Simulation summary

| Formula | Symmetry | Theory | Result |
|---|---|---|---|
| C12H21N2NaS | P-1, #2 | r2SCAN+rVV10 | ΔHf -0.14 eV/atom |
| Ca3Sn2O7 | Cmcm | r2SCAN shifted to the HSE06 gap | refractive index along the a axis at 589 nm 1.92; RI at 589 nm (along b) 1.92; refractive index nc at 589 nm 1.89 |
| FeCrF5 | P-1 | HSE06 | calculated energy band gap 3.35 eV |
| GaSn | Pm-3m, #221 | r2SCAN | calculated band gap with SOC 0.00 eV |
| yaroshevskite (Cu9V4O18Cl2) | - | r2SCAN | K0 60 GPa |
| Mg2Pd2In | Immm, #71 | r2SCAN | Pd quadrupolar coupling magnitude 140 MHz; highest zero-field quadrupole resonance frequency of the Pd nuclei 37.5 MHz; Vzz at the In nucleus 22.3 ×10²¹ V/m²; quadrupole asymmetry parameter for indium 0.69; In quadrupolar coupling magnitude 416 MHz; highest zero-field quadrupole resonance frequency of the In nuclei 66.5 MHz |
| Cu3Al2 | R-3m, #166 | r2SCAN | N_3d(EF) of Cu in states/(eV·Cu atom) 0.048; N_3p(EF) of Al in states/(eV·Al atom) 0.22 |
| Cr4Rh4Ir5 | I4/m | r2SCAN | size of the spin moment per chromium atom with spin-orbit interaction included 2.61 μB; size of the spin moment per iridium atom with spin-orbit interaction included 0.25 μB |